{"formula": "AsGa", "sg": "F-43m", "case": "Cr_Ga at the As core of the 90° Shockley partial dislocation, Burgers vector 1/6⟨112⟩, line along ⟨110⟩, glide plane (111), core structure: glide set, with the double-period reconstruction, one defect per 16.0 Å of line", "xc": "HSE06 on r2SCAN geometries", "remark": "not checked against measurements; includes the potential of a charged line, which depends on the cell", "-1/-2 charge-state transition energy at the dislocation core, referenced to the bulk valence band edge [eV]": 1.01, "-2/-3 charge-state transition energy at the dislocation core, referenced to the bulk valence band edge [eV]": 1.07}
{"formula": "Si", "sg": "Fd-3m", "case": "Fe_i at the Lomer dislocation, Burgers vector 1/2⟨110⟩, line along ⟨110⟩, glide plane (001), core structure: 5/7 ring, one defect per 15.4 Å of line", "xc": "r²SCAN", "remark": "not checked against measurements; the crystal between the cell's cores is strongly sheared", "charge transition level ε(+1/0) in the bulk, relative to the VBM [eV]": 0.15}